Crystal & Symmetry & Case & Functional & Electron work function [eV] \\
\hline
Fe$_3$Y(10$\bar{1}$0) surface & No. 194 & - & r2SCAN meta-GGA & 3.22 \\
B2 MgY(110) surface & - & - & r²SCAN+rVV10 & 3.73 \\
AlPdY$_2$(102) surface & No. 123 & - & r2SCAN meta-GGA & 3.40 \\
Ti$_2$Zr(11$\bar{2}$1) surface & No. 191 & - & r²SCAN+rVV10 & 3.51 \\
GaNi$_2$Ti$_2$(101) surface & No. 136 & no spin & r2SCAN meta-GGA & 4.06 \\
NSiV$_3$(130) surface & No. 63 & - & r²SCAN+rVV10 & 4.32 \\
Ti2MnOs & Fm-3m & (111) surface & r2SCAN meta-GGA & 3.57 \\
InPrRh(10$\bar{1}$0) surface & No. 189 & - & r2SCAN meta-GGA & 2.93 \\
Mo$_4$N$_3$(100) surface & No. 44 & - & r2SCAN meta-GGA & 3.77 \\
N$_5$Ta$_4$(130) surface & No. 87 & - & r²SCAN+rVV10 & 3.20 \\
Au$_3$HfTe$_4$(100) surface & No. 12 & - & r2SCAN meta-GGA & 5.12 \\
Mn2B3 & Cmcm & (131) surface, no spin & r2SCAN meta-GGA & 5.13 \\
Si$_3$Ti$_2$(101) surface & No. 69 & - & r2SCAN meta-GGA & 4.60 \\
HfReTi(121) surface & No. 74 & - & r2SCAN meta-GGA & 3.88 \\
Heusler Pd$_2$SnY(331) surface & - & - & r2SCAN meta-GGA & 3.31 \\
Ir$_2$Si(011) surface & No. 62 & - & DFT-LDA & 5.20 \\
L21 AlNi$_2$Sc(210) surface & - & no spin & DFT (PBEsol) & 3.82 \\
Ba3Zn2Al & C2/c & (010) surface & r2SCAN meta-GGA & 1.86 \\
Be$_4$MnTi(110) surface & No. 216 & - & r2SCAN meta-GGA & 4.64 \\
Pr$_3$Si$_2$(211) surface & No. 127 & - & r2SCAN meta-GGA & 3.05 \\
HfZr5Si4 & P4/m & (130) surface & r2SCAN meta-GGA & 3.78 \\
AuGeLi$_2$(110) surface & No. 216 & - & r²SCAN+rVV10 & 4.09 \\
IrNi$_2$(015) surface & No. 71 & - & r2SCAN meta-GGA & 4.95 \\
Ti5Ru6Al & Immm & (121) surface & r2SCAN meta-GGA & 3.99 \\